DFT results

At the HSE06+D3 level, ZnPrCsTe3 in Cmcm (remark: 4f levels left out) shows a calculated least direct gap of 1.97 eV and a calculated band gap with spin-orbit coupling of 1.64 eV. Experiment gives ZnPrCsTe3 (Cmcm) a band gap of 2.12 eV (orthorhombic, approximate).
According to diffusion Monte Carlo on cohesion (with LDA's fixed nodes), Ca5Si2N6 in C2/c has a cohesive energy by diffusion Monte Carlo of 4.96 eV per atom.
According to derived from r2SCAN and from the RPA on formation and cohesion (on r2SCAN's orbitals), CdAu4Pd4 in I4/mmm has a disagreement between the RPA's formation energy and the functional's of 0.006 eV per atom.
At the PBEsol level, Ni2Sc6Si in Immm shows a net magnetic moment of 0.00 μB per atom.
At the r²SCAN level, Ta3Si2 in P4/mbm shows a density of 12.74 g/cm³, an energy above competing phases of 44 meV/atom, a cohesive energy of 7.25 eV/atom and a states at Fermi level of 0.57 per eV per atom.
According to r²SCAN, SnTaTi2 (130) in Cmcm has a surface energy of 1.97 J/m².
At the r²SCAN level, BiIn2Pt9 in P4/mmm shows a calculated band gap of 0.00 eV.
According to HSE06, anti-Ruddlesden–Popper Ba4As2O has a calculated band gap of 1.23 eV.
According to r2SCAN+rVV10, alpha-Si3N4 has a net magnetic moment of 0.00 μB per atom.
According to r²SCAN, As2Te2Se in R-3m has a volume of 27.8 Å³ per atom.
According to r²SCAN, Ni3AlO6 in R3 has a calculated band gap of 0.00 eV.
According to HSE06, pyrochlore Ru2Ca2O7 has a volume of 11.9 Å³ per atom.
At the a photovoltaic cell's simulation (drift-diffusion, with HSE06's gap and AMSET on r2SCAN's bands) level, Al4ZnAs4Se in R3m shows a cell efficiency under the lamp of 4.27 %, a fill factor under the lamp of 78 %, a short-circuit current per watt under the lamp of 58 mA/W and an open-circuit voltage under the lamp of 0.94 V.
At the r²SCAN level, Mg2BaO3 (011) in Immm shows a surface energy of 1.02 J/m².
At the r²SCAN level, chalcopyrite GaCuTe2 shows a shear modulus of 28 GPa and a Young's modulus of 72 GPa. Experimentally, it has a Young's modulus of 60.4 GPa (chalcopyrite, ultrasound).
At the a calculation of effective masses (r2SCAN on HSE06's structure, without spin-orbit coupling) level, CdCu2GeTe2S2 in C2 shows a distance from the holes' edge to the other spin's of 0.00 eV.
At the r²SCAN level, MgSc3C4 (112) in Immm shows a surface energy of 1.43 J/m².
At the r²SCAN level, GaV3C2 in P6_3/mmc shows a volume of 10.8 Å³ per atom.
According to derived from diffusion Monte Carlo on cohesion (with LDA's fixed nodes) and from the RPA on formation and cohesion (on r2SCAN's orbitals), Li3BN2 in I41/amd has a shortfall of the RPA's cohesive energy of 0.20 eV per atom.
At the r²SCAN level, Al2CoMn2B2 in Cmmm shows a formation energy of -0.44 eV per atom.
At the r²SCAN level, Mo4N3 (10-11) in P6_3/mmc shows a surface energy of 2.48 J/m².
At the r²SCAN level, CrNiAs2 in P-3m1 shows a density of 7.04 g/cm³, an energy above competing phases of 57 meV/atom, a cohesive energy of 3.76 eV/atom and a states at Fermi level of 0.68 per eV per atom.
According to r2SCAN+U, TiVO4 in P2/c has a volume of 10.0 Å³ per atom.
At the r²SCAN level, ZnBaOS in Cmcm (gap: HSE06, wavelength: 589, thickness: 500) shows a calculated Kane energy of the transition across the least direct gap of 1.24 eV.